First-principles data

Crystal; Symmetry; Case; measured; Theory; Remark; Result
ordered CuIn0.5Ga0.5O2; P2/m; -; -; DFT (LDA); without LO-TO splitting; highest phonon wavenumber at q = 0 (without LO–TO splitting) 706 cm⁻¹
BiAs (bismuth arsenide); R3m; -; -; DFT-PBEsol; without LO-TO splitting; highest phonon wavenumber at q = 0 (without LO–TO splitting) 142 cm⁻¹
HgBi2O6; P42/mnm; -; -; revTPSS; doubtful; DOS within ~0.4 eV of EF 0.221 states/eV per atom
In2Al2BN5; R3m; at 12 GPa; -; DFT-PBE; -; volume per atom 11 Å^3/atom
AgAu2Bi; F-43m; -; -; WC; -; "DOS within ~0.2 eV of EF 0.397 states/eV per atom; average vF 10.06 10⁵ m/s"
ordered GeS0.125Se0.875; Cm; under biaxial strain of +1.6% in the (001) plane; -; DFT (LDA); doubtful; hole conductivity effective mass (directional harmonic mean) 0.398 m_e
B1 cesium fluoride; -; -; electronic permittivity = 2.16, refractive index = 1.48 (emission peak 390 nm); DFT-PBEsol; -; "mean electronic dielectric constant ε∞ 2.417; isotropically averaged refractive index n(λ → ∞) 1.554; refractive index difference ne − no 0.000"
MgZnSc4O8; F-43m; -; -; MACE-MPA-0+D3(BJ) (machine-learned potential); -; lowest zone-centre optic mode frequency (negative when imaginary) 112.0 cm⁻¹
MoCo4Ni3; P-4m2; -; -; MACE-MPA-0 (machine-learned potential); -; lowest zone-centre optic mode frequency (negative when imaginary) 133.9 cm⁻¹
ScTaIn2As2; F222; -; -; DFT-r2SCAN; -; DOS within ~0.2 eV of EF 0.429 states/eV per atom
312 MAX phase Ti3C2Ge; -; -3% strain applied along the [1-100] axis; -; PET-OMAD-S (machine-learned potential); -; "E_strain 9.694 meV/atom; uniaxial stress (tension positive) -8.708 GPa"
zinc-blende SiGe; F-43m; -0.75% biaxial strain in the (001) plane; -; DFT-PBE; -; volume per atom 22 Å^3/atom
GeSi13; R3m; -1% strain applied along the [1-100] axis; -; MACE-MPA-0 (machine-learned potential); -; "E_strain 0.804 meV/atom; uniaxial stress (tension positive) -1.262 GPa"
VTaC2; P-6; under biaxial strain of +1.2% in the (11-20) plane; -; DFT-PBE; doubtful: the average over energy may be far from the value at the Fermi level itself, and can even change the other way; DOS within ~0.4 eV of EF 0.508 states/eV per atom
In5AlP2As4; Pm; under biaxial strain of -0.8% in the (001) plane; -; PBE0; -; theoretical bandgap 1.5 eV
Sn3CdO4; C2/m; in the Sn3GeO4 lattice; -; rev-vdW-DF2; -; effective mass of electrons 0.78 m_e
VPtS4; P2/m; on the lattice of VPtSe4; -; PBE+D3(BJ); -; magnetic moment 0.2 Bohr magnetons per atom
ordered Sc0.75Al0.25N; P4/mmm; -; -; DFT-PBE; -; "calculated density 4.151 g/cm^3; average nearest-neighbour interatomic distance 2.133 Å; a-axis lattice constant 3.147 Å; c 8.803 Å; average Al-site bond length (6 nearest neighbors) 2.178 Å"
Cd3Cr2O7; Cmcm; -; -; DFT-r2SCAN; -; magnetic moment 0.0 Bohr magnetons per atom
NiCu2Zn; P4/mmm; -; -; DFT (LDA); -; formation energy from the elements -0.1 eV per atom
MnPTe3; -; sheet, -3% biaxial strain in its plane; -; DFT-PBEsol; -; work function Φ 4.1 eV
Co3NiCu; R3m; +0.8% strain applied along the [0001] axis; -; DFT-PBEsol; -; "DOS within ~0.2 eV of EF 0.902 states/eV per atom; spin polarization ratio near the Fermi energy -65.16 %; maximum local spin moment 1.708 μ_B; E_strain 0.535 meV/atom"
Cu3Au-type Pd3Mn; -; -; Pd3Mn (tetragonal, I4/mmm): ordered moment = 4.1 μB (for Mn, 77 K); WC; -; "DOS within ~0.2 eV of EF 0.981 states/eV per atom; average vF 3.346 10⁵ m/s; spin polarization ratio near the Fermi energy -10.60 %; maximum local spin moment 3.934 μ_B"
Hf2Ta3Nb2C7; I4mm; under biaxial strain of +2% in the (001) plane; -; DFT-PBEsol; -; volume per atom 12 Å^3/atom
Ge3C; P3m1; +2.4% biaxial strain in the (10-10) plane, other dimensions held; -; RPBE; -; DOS within ~0.2 eV of EF 0.113 states/eV per atom
NaBO2 (sodium metaborate); P21/c; -; -; DFT-PBEsol; -; effective mass of electrons 0.60 m_e
AgAlS2 (silver aluminum sulfide); P3m1; -; -; DFT-r2SCAN; doubtful: it includes the strain energy of another functional's geometry; formation energy from the elements -0.8 eV per atom
alpha-cristobalite-like carbon dioxide; -; (001)-plane biaxial strain: -3.6%, cell clamped out of plane; -; DFT (LDA); -; hole conductivity effective mass (directional harmonic mean) 1.359 m_e
InGaAlP3; P3m1; -; -; DFT-r2SCAN; doubtful: it includes the strain energy of another functional's geometry; formation energy from the elements -0.5 eV per atom
Zr3NbC4; R-3m; under biaxial strain of +2% in the (0001) plane; -; WC; -; DOS within ~0.2 eV of EF 0.283 states/eV per atom
ordered GaAs0.25Sb0.75; P-43m; -; -; DFT-r2SCAN; -; formation energy from the elements -0.3 eV per atom
NbSi5C3Ge3; P3m1; +2.4% biaxial strain in the (0001) plane; -; DFT-PBE; -; volume per atom 17 Å^3/atom